DFT results

alpha-cristobalite-like CO2 (space group P41212), -3.6% biaxial strain in the (001) plane
functional: HSE06@PBE
calculated smallest direct gap: 9.254 eV